First-principles data

When ScHfZn4 in Pmmm is calculated with r²SCAN, the C11 is 147 GPa, the C12 is 64.2 GPa, the C13 is 66.5 GPa, the C22 is 221 GPa, the C23 is 50.2 GPa and the C33 is 214 GPa.
When Pd5In6 in Immm is calculated with r²SCAN, the C11 is 169 GPa, the C12 is 103 GPa, the C13 is 69.7 GPa, the C22 is 144 GPa, the C23 is 105 GPa and the C33 is 175 GPa.
We ran r²SCAN on Li2Cr2O7·2H2O in C2/c and found that its C44 is 12.0 GPa, its C55 is 19.2 GPa, its C66 is 12.6 GPa, its C15 is -6.9 GPa, its C25 is -2.3 GPa and its C35 is 1.9 GPa.
When MnFe2 in C2/m is calculated with r²SCAN, the C46 is -9.2 GPa.
When Ti4SnO10 in P-1 is calculated with r²SCAN, the C44 is 110 GPa, the C55 is 131 GPa, the C66 is 143 GPa, the C14 is 11.5 GPa, the C15 is -3.7 GPa and the C16 is -8.3 GPa.
When C14H8Ag2N8 in P-1 is calculated with r²SCAN+rVV10, the C45 is 0.9 GPa, the C46 is -1.2 GPa and the C56 is -0.5 GPa.
We ran r²SCAN on Sr3LaAg4 in P4/mmm and found that its C11 is 54.1 GPa, its C12 is 26.4 GPa, its C13 is 24.3 GPa, its C33 is 56.5 GPa, its C44 is 15.9 GPa and its C66 is 19.9 GPa.
We ran r²SCAN on Y3Zn4Al7 in C2/m and found that its C46 is -0.4 GPa.
When C16H14Cl2N2O2 in P-1 is calculated with r²SCAN+rVV10, the C44 is 11.7 GPa, the C55 is 4.4 GPa, the C66 is 9.5 GPa, the C14 is -1.3 GPa, the C15 is -0.1 GPa and the C16 is -0.5 GPa.
We ran r²SCAN+rVV10 on La3AlO in Pm-3m and found that its C11 is 138 GPa, its C12 is 40.5 GPa and its C44 is 38.4 GPa.
When C9H9N3O4 in P-1 is calculated with r²SCAN+rVV10, the C45 is -1.3 GPa, the C46 is -5.3 GPa and the C56 is 0.3 GPa.
We ran r²SCAN on CaSc2O4 (calcium scandate) in Pnma and found that its C11 is 246 GPa, its C12 is 79.8 GPa, its C13 is 91.8 GPa, its C22 is 354 GPa, its C23 is 96.3 GPa and its C33 is 304 GPa.
We ran r²SCAN on Hf4NbRu5 in P4/mmm and found that its C11 is 366 GPa, its C12 is 148 GPa, its C13 is 133 GPa, its C33 is 386 GPa, its C44 is 83.6 GPa and its C66 is 85.6 GPa.
We ran r²SCAN on Mn4Co2GeSi in P-4m2 and found that its C11 is 223 GPa, its C12 is 87.1 GPa, its C13 is 101 GPa, its C33 is 202 GPa, its C44 is 101 GPa and its C66 is 99.7 GPa.
We ran r²SCAN on SmCo2Al8 in Pbam and found that its C11 is 209 GPa, its C12 is 61.0 GPa, its C13 is 68.3 GPa, its C22 is 191 GPa, its C23 is 75.1 GPa and its C33 is 212 GPa.
When sanguite (potassium trichlorocuprate(II)) in P2_1/c is calculated with r²SCAN+rVV10, the C44 is 11.0 GPa, the C55 is 8.9 GPa, the C66 is 8.8 GPa, the C15 is -1.1 GPa, the C25 is 0.5 GPa and the C35 is -5.4 GPa.
We ran r²SCAN on Co12P7 in P-6 and found that its C11 is 331 GPa, its C12 is 146 GPa, its C13 is 156 GPa, its C33 is 359 GPa and its C44 is 89.8 GPa.
We ran r²SCAN on Rh3ZnGa2 in P4/mmm and found that its C11 is 322 GPa, its C12 is 156 GPa, its C13 is 151 GPa, its C33 is 316 GPa, its C44 is 101 GPa and its C66 is 103 GPa.
We ran r²SCAN on Na2SeO3 (sodium selenite) in P2_1/c and found that its C46 is -1.2 GPa.
When Sr(H2SO4)(HSO4)2 in P-1 is calculated with r²SCAN+rVV10, the C44 is 13.9 GPa, the C55 is 20.7 GPa, the C66 is 37.2 GPa, the C14 is -1.9 GPa, the C15 is 0.6 GPa and the C16 is 1.3 GPa.
We ran r²SCAN on Zr6GeAs3P2 in C2/m and found that its C44 is 128 GPa, its C55 is 62.3 GPa, its C66 is 53.8 GPa, its C15 is 32.4 GPa, its C25 is -17.5 GPa and its C35 is -17.9 GPa.
When MnRhIr4 in C2/m is calculated with r²SCAN, the C46 is -40.2 GPa.
We ran r²SCAN+rVV10 on BaPdSb in I4_1md and found that its C11 is 85.4 GPa, its C12 is 37.8 GPa, its C13 is 49.1 GPa, its C33 is 109 GPa, its C44 is 24.5 GPa and its C66 is 28.1 GPa.
We ran r²SCAN on BaMg4Zn2 in Cmmm and found that its C11 is 46.0 GPa, its C12 is 33.9 GPa, its C13 is 30.6 GPa, its C22 is 41.0 GPa, its C23 is 33.9 GPa and its C33 is 48.1 GPa.